| Compound | Symmetry | System | Functional | Remark | Result |
|---|---|---|---|---|---|
| alpha-aluminum oxide | - | interstitial nickel atom, charge -1, spin 1/2, about C1 symmetry, nucleus: O with 4 Al at 1.81 to 2.01 Å and 1 Ni at 2.22 Å, 2.22 Å from the atom with the most spin | DFT-HSE06 | this charge is never the stable one | p-orbital spin population in the atom's PAW sphere 0.052 electrons |
| isolated Mg adatom at the A-type step (square microfacet) of Zn(0001) | - | - | r²SCAN+rVV10 | this method missed its lab check on barriers | diffusion barrier for hopping along the lower step edge 0.102 eV; step-descent barrier by hopping, from the upper step edge 0.037 eV; E_a for step descent by exchange (initial state at the upper step edge) 0.021 eV |
| surface reaction RhCl(CO)2(ads) + O(ads) → RhCl(CO)(ads) + CO2(ads) on Rh(111) bearing 9.9 preadsorbed O per nm² | - | supercell area of 1.01 nm² | r²SCAN+rVV10//rev-vdW-DF2 | the same calculation in rev-vdW-DF2 missed its lab check on clean surfaces' barriers; the layer rearranges into a higher form than its reference, and a lower one may exist; the search may have missed a lower arrangement of the layer; the barrier may be too low, as DFT didn't follow the whole path; DFT didn't follow the whole path; the slab's lower magnetic state isn't used | transition-state energy relative to the separately adsorbed reactants 1.44 eV |
| OH/Mo(321) with 1.8 acac nm⁻² preadsorbed | - | 1.67 nm² cell, acac: acetylacetonate | optB88-vdW//rev-vdW-DF2 | the same calculation in rev-vdW-DF2 missed its lab check on clean surfaces; the layer has a lower arrangement that the search missed | E_form using H2O gas and H2 gas as references -1.85 eV |
| PF3* on Al/Ru-terminated RuAl(110) | - | - | detailed balance with unit sticking on RPBE//rev-vdW-DF2 | the same calculation in rev-vdW-DF2 missed its lab check on binding energies | common logarithm of the desorption rate coefficient k_des in s⁻¹ at 200 °C 1.5; common logarithm of the desorption rate coefficient k_des in s⁻¹ at 300 °C 4.1; common logarithm of the desorption rate coefficient k_des in s⁻¹ at 400 °C 5.8 |
| wurtzite ZnO | P63mc | Cu on Zn's site next to a vacancy of O, net spin 1 μB at charge +2 and 0 μB at charge +1 | HISS | this method missed its lab check | (2+/+) charge transition level above the VBM 2.07 eV; (2+/+) charge transition level below the CBM 1.39 eV |
| β-Si3N4(0001) with respective NH2 and NH surface densities of 6.0 and 6.0 nm⁻² | - | reaction N-SiH(NMe2)2* + N → N-SiH(NMe2)(NMeCH2)* + NH (hydrogen abstraction by a radical; following N-H* + SiH(NMe2)3 → N-SiH(NMe2)2* + HNMe2; the grafted Si is bonded to one NH of the surface), cell area 1.50 nm² | transition-state theory on r²SCAN+rVV10 | not checked against measurements; the products lie above the transition state | log10(k/s⁻¹) from the adsorbed state at 300 °C 10.2 |
| amorphous HfO2 with 6.7 OH per nm² | - | Al atom (bonded to 3 N, and to O of the surface) of intact adsorbed Al(NMe2)3, coverage 0.84 per nm² | r²SCAN+rVV10 | one small patch, and a learned potential made the glass; at best metastable, as a reacted form is lower | smallest bonded Al–N distance 1.81 Å; maximum bond distance r_max(Al–N) 1.91 Å; r(Al_ads–O_surf) 1.82 Å; height above the topmost non-hydrogen atom of the adsorbate-free surface 0.5 Å |
| reaction ScCp2Cl* → Sc(cyclo[CCHCHCHCH])CpCl* + H* on Al/Sc-terminated Al3Sc(111) precovered with 10.3 H per nm² | - | supercell area of 2.03 nm² | harmonic transition-state theory on r²SCAN+rVV10//rev-vdW-DF2 | the same calculation in rev-vdW-DF2 missed its lab check on clean surfaces' barriers; any barrier to entering the layer is left out; may be too fast, as any rise to the separated fragments isn't counted | log10(reaction probability per collision from the gas) at 300 °C, site blocking by the layer ignored -5.8 |
| wurtzite GaN | P63mc | Ca on Ga's site next to interstitial Ga, in its lowest form at each charge | DFT-r2SCAN | not checked against measurements | lowest principal elastic dipole moment at charge 0 (positive sign: defect expands the lattice) 26.0 eV; intermediate eigenvalue of the elastic dipole tensor in charge state 0 (positive for lattice expansion) 35.1 eV; elastic dipole tensor, max. principal value (q = 0, > 0 for expansion) 48.6 eV |
| β-gallium(III) oxide | C2/m, #12 | gallium-site molybdenum, Ga site with 6 O ligands, mean bond length 2.00 Å, net spin moment 0 μB when the charge is +3 and 1 μB when it is +2, metastable geometry at charge +3 | HISS | such values missed their lab check | photon energy of vertical emission on electron capture at charge +3, if radiative 2.68 eV; vertical absorption energy for exciting an electron from the defect at charge +2 to the conduction band 5.15 eV |
| MgO (magnesium oxide) | - | magnesium-site gallium paired with magnesium-site boron, lowest-energy structure taken separately for each charge | DD-r²SCAN | not checked against measurements | V_rel (q = 0) 13.6 Å^3; minimum dE_f/dε over defect orientations for biaxial tensile strain in the (001) plane, charge state 0 -258 meV/%; max. slope of formation energy vs. (001) biaxial tensile strain across orientational variants of the defect, charge 0 -128 meV/%; dE_f/dε for uniaxial stress ∥ [110] (ε > 0 in tension, q = 0, min. over orientations) -155 meV/%; dE_f/dε for uniaxial stress ∥ [110] (ε > 0 in tension, q = 0, max. over orientations) 35 meV/% |
| Co (cobalt) | P6_3/mmc, #194 | B atoms randomly occupying interstitial sites, 3.1 per 100 host sites, ferromagnetic initial configuration, static lattice, directionally averaged | PBEsol + Kubo-Greenwood | not checked against measurements; the extrapolation to zero broadening is over 20% unsure; functionals differ widely on it | spin-resolved residual resistivity for spin aligned with the starting magnetization 13 μΩ·cm; residual resistivity ρ_↓ of the spin channel antiparallel to the initial magnetic moments 42 μΩ·cm |
| a-GaZnO (Ga:Zn = 1:5) | - | Zn atom (bonded to 4 O; 2.58 Å from the defect) at interstitial H (charge +1; as a hydroxyl; nearest metals Zn at 2.4 Å, Zn at 2.5 Å, Zn at 2.6 Å, Zn at 2.6 Å and Ga at 2.8 Å) | HSE06 on r²SCAN geometries | such values missed their lab check; a learned potential made the glass | ⁶⁷Zn quadrupole coupling constant (C_Q) -17.9 MHz |
| Al8SbAs7 | F-43m | interstitial Li, an ordered alloy, with the pure elements as reservoirs | rev-vdW-DF2 with HSE06 band edges | a lower state may be missing; not checked against measurements | formation energy ΔE_f with the Fermi level at the center of the bandgap -0.50 eV; defect charge state q (E_F at midgap) 1 e |
| amorphous InGaZnO4 with 6.9 OH per nm² | - | band of the symmetric C-H stretch of CH3 bonded to C (2 modes per cell) at the reacting site before the step O-SiH2(NEt2)* + H2O → O-SiH2(OH)* + HNEt2 (earlier: SiH2(NEt2)2 binds at O-H and loses NEt2 as HNEt2), 1.2 nm² cell | r²SCAN+rVV10 | one small patch, and a learned potential made the glass | mean bond distance of the stretching bonds 1.093 Å; longitudinal Cartesian force constant between the bonded atoms 29.8 eV/Å² |